{"compound": "orthorhombic Br4NiZn", "space_group": "Cmcm, No. 63", "method": "r2SCAN+rVV10", "density ρ [g/cm^3]": 5.03, "formation energy ΔEcp relative to the most competing phases [meV atom⁻¹]": 72, "E_coh per atom [eV atom⁻¹]": 2.87}
{"compound": "orthorhombic C2Hf2N2ScZr", "space_group": "Pmma, No. 51", "method": "r2SCAN", "density ρ [g/cm^3]": 9.33, "formation energy ΔEcp relative to the most competing phases [meV atom⁻¹]": 16, "E_coh per atom [eV atom⁻¹]": 7.52, "total DOS at the Fermi energy [per eV per atom]": 0.15}
{"compound": "2H-Te2W", "lab value": "Te2W (orthorhombic, Pmn21): density 9.51 g/cm³", "method": "r2SCAN", "density ρ [g/cm^3]": 8.98, "formation energy ΔEcp relative to the most competing phases [meV atom⁻¹]": 35, "E_coh per atom [eV atom⁻¹]": 4.25}
{"compound": "triclinic H8Si9C4O15F6", "space_group": "P1, No. 1", "method": "r2SCAN", "density ρ [g/cm^3]": 1.97, "formation energy ΔEcp relative to the most competing phases [meV atom⁻¹]": 23, "E_coh per atom [eV atom⁻¹]": 5.58}
{"compound": "rhombohedral GeO3Sn", "space_group": "R-3c, No. 167", "method": "r2SCAN", "density ρ [g/cm^3]": 5.16, "E_coh per atom [eV atom⁻¹]": 4.80}
{"compound": "AlTi15O32", "space_group": "Amm2", "method": "r2SCAN+U", "density ρ [g/cm^3]": 3.82, "formation energy ΔEcp relative to the most competing phases [meV atom⁻¹]": 31}
{"compound": "NaZr3O2N2", "space_group": "R-3m", "method": "PBEsol", "density ρ [g/cm^3]": 6.18, "formation energy ΔEcp relative to the most competing phases [meV atom⁻¹]": 21, "total DOS at the Fermi energy [per eV per atom]": 0.30}
{"compound": "orthorhombic Al6Ga3Hg3Ir8Pd3Zn", "space_group": "Pmm2, No. 25", "method": "r2SCAN", "density ρ [g/cm^3]": 13.47, "formation energy ΔEcp relative to the most competing phases [meV atom⁻¹]": 33, "E_coh per atom [eV atom⁻¹]": 4.96, "total DOS at the Fermi energy [per eV per atom]": 0.27}
{"compound": "Hf3N4", "space_group": "Pnma", "lab value": "Hf3N4 (cubic (c-Hf3N4), I-43d): density 13.06 g/cm³", "method": "r2SCAN", "density ρ [g/cm^3]": 11.60, "formation energy ΔEcp relative to the most competing phases [meV atom⁻¹]": -85, "E_coh per atom [eV atom⁻¹]": 7.34}
{"compound": "monoclinic GaSb5", "space_group": "Cm, No. 8", "system": "no spin", "method": "r2SCAN+rVV10", "density ρ [g/cm^3]": 6.30, "E_coh per atom [eV atom⁻¹]": 2.86, "total DOS at the Fermi energy [per eV per atom]": 0.053}
{"compound": "monoclinic LaN6Ta3", "space_group": "P2_1/m, No. 11", "method": "r2SCAN", "density ρ [g/cm^3]": 10.65, "formation energy ΔEcp relative to the most competing phases [meV atom⁻¹]": 75, "E_coh per atom [eV atom⁻¹]": 6.97}
{"compound": "hexagonal ILu4Ni3Si3", "space_group": "P6_3/mmc, No. 194", "method": "r2SCAN", "density ρ [g/cm^3]": 8.48, "formation energy ΔEcp relative to the most competing phases [meV atom⁻¹]": 27, "E_coh per atom [eV atom⁻¹]": 5.12, "total DOS at the Fermi energy [per eV per atom]": 0.26}
{"compound": "ScPd5Au4", "space_group": "Cmmm", "method": "r2SCAN", "density ρ [g/cm^3]": 13.91, "formation energy ΔEcp relative to the most competing phases [meV atom⁻¹]": 42, "E_coh per atom [eV atom⁻¹]": 4.20, "total DOS at the Fermi energy [per eV per atom]": 0.37}
{"compound": "tetragonal Cd2IrPd2Zr2", "space_group": "I4/mmm, No. 139", "method": "r2SCAN", "density ρ [g/cm^3]": 10.60, "formation energy ΔEcp relative to the most competing phases [meV atom⁻¹]": 49, "E_coh per atom [eV atom⁻¹]": 4.72, "total DOS at the Fermi energy [per eV per atom]": 0.60}
{"compound": "trigonal ordered Ga0.25Al0.75Te", "space_group": "P3m1, No. 156", "method": "r2SCAN+rVV10", "density ρ [g/cm^3]": 4.43, "formation energy ΔEcp relative to the most competing phases [meV atom⁻¹]": 4, "E_coh per atom [eV atom⁻¹]": 3.47}
{"compound": "trigonal HfMgSc2Te6", "space_group": "P-31m, No. 162", "method": "r2SCAN+rVV10", "density ρ [g/cm^3]": 5.97, "formation energy ΔEcp relative to the most competing phases [meV atom⁻¹]": 23, "E_coh per atom [eV atom⁻¹]": 4.39}
{"compound": "triclinic As9Bi7O23", "space_group": "P1, No. 1", "method": "r2SCAN+rVV10", "density ρ [g/cm^3]": 6.97, "E_coh per atom [eV atom⁻¹]": 4.17}
{"compound": "rhombohedral Ba2O6TeZn", "space_group": "R-3m, No. 166", "method": "r2SCAN+rVV10", "density ρ [g/cm^3]": 6.72, "formation energy ΔEcp relative to the most competing phases [meV atom⁻¹]": 6, "E_coh per atom [eV atom⁻¹]": 4.85}
{"compound": "orthorhombic O4RhTa", "space_group": "Pna2_1, No. 33", "method": "r2SCAN", "density ρ [g/cm^3]": 8.72, "formation energy ΔEcp relative to the most competing phases [meV atom⁻¹]": 31, "E_coh per atom [eV atom⁻¹]": 6.26}
{"compound": "hexagonal Bi2Co3Mn3", "space_group": "P-6m2, No. 187", "method": "r2SCAN", "density ρ [g/cm^3]": 9.14, "formation energy ΔEcp relative to the most competing phases [meV atom⁻¹]": 323, "E_coh per atom [eV atom⁻¹]": 3.37, "total DOS at the Fermi energy [per eV per atom]": 0.35}
{"compound": "tetragonal AgCu2Se4Ta", "space_group": "P-42m, No. 111", "method": "r2SCAN", "density ρ [g/cm^3]": 6.09, "formation energy ΔEcp relative to the most competing phases [meV atom⁻¹]": -7, "E_coh per atom [eV atom⁻¹]": 4.16}
{"compound": "trigonal Be12C5MgN2", "space_group": "P-3m1, No. 164", "method": "r2SCAN+rVV10", "density ρ [g/cm^3]": 2.64, "formation energy ΔEcp relative to the most competing phases [meV atom⁻¹]": 8, "E_coh per atom [eV atom⁻¹]": 5.36}
{"compound": "rhombohedral MgSiTe3", "space_group": "R-3, No. 148", "method": "r2SCAN+rVV10", "density ρ [g/cm^3]": 5.02, "formation energy ΔEcp relative to the most competing phases [meV atom⁻¹]": 102, "E_coh per atom [eV atom⁻¹]": 3.20, "total DOS at the Fermi energy [per eV per atom]": 0.88}
{"compound": "monoclinic Bi7ILa7O32Pm", "space_group": "P2, No. 3", "method": "r2SCAN", "density ρ [g/cm^3]": 7.54, "formation energy ΔEcp relative to the most competing phases [meV atom⁻¹]": 49}
{"compound": "Ca2C3", "space_group": "Pa-3", "method": "r2SCAN", "density ρ [g/cm^3]": 2.33, "formation energy ΔEcp relative to the most competing phases [meV atom⁻¹]": 22, "E_coh per atom [eV atom⁻¹]": 5.66}
{"compound": "monoclinic HfO6Ti2", "space_group": "C2/m, No. 12", "method": "r2SCAN+rVV10", "density ρ [g/cm^3]": 6.02, "formation energy ΔEcp relative to the most competing phases [meV atom⁻¹]": 69, "E_coh per atom [eV atom⁻¹]": 7.21}
{"compound": "orthorhombic AsClO4Sr2", "space_group": "Cmce, No. 64", "method": "r2SCAN", "density ρ [g/cm^3]": 4.07, "formation energy ΔEcp relative to the most competing phases [meV atom⁻¹]": -11, "E_coh per atom [eV atom⁻¹]": 5.01}
{"compound": "In2Al2SbAs3", "space_group": "C2", "method": "r2SCAN+rVV10", "density ρ [g/cm^3]": 4.90, "formation energy ΔEcp relative to the most competing phases [meV atom⁻¹]": 42, "E_coh per atom [eV atom⁻¹]": 3.50}
{"compound": "RaNi4O8", "space_group": "R-3m", "method": "r2SCAN+U", "density ρ [g/cm^3]": 5.35, "formation energy ΔEcp relative to the most competing phases [meV atom⁻¹]": 50}
{"compound": "Y2AgPO2", "space_group": "P63/mmc", "method": "r2SCAN", "density ρ [g/cm^3]": 5.76, "formation energy ΔEcp relative to the most competing phases [meV atom⁻¹]": 200, "E_coh per atom [eV atom⁻¹]": 5.73, "total DOS at the Fermi energy [per eV per atom]": 0.02}
{"compound": "orthorhombic ordered Hg0.25Zn0.75O", "space_group": "Pmn2_1, No. 31", "method": "r2SCAN", "density ρ [g/cm^3]": 7.33, "formation energy ΔEcp relative to the most competing phases [meV atom⁻¹]": 54, "E_coh per atom [eV atom⁻¹]": 3.30}
{"compound": "trigonal As8Ga16Ge15Te8", "space_group": "P3m1, No. 156", "method": "r2SCAN", "density ρ [g/cm^3]": 5.14, "formation energy ΔEcp relative to the most competing phases [meV atom⁻¹]": 102, "E_coh per atom [eV atom⁻¹]": 3.28, "total DOS at the Fermi energy [per eV per atom]": 0.01}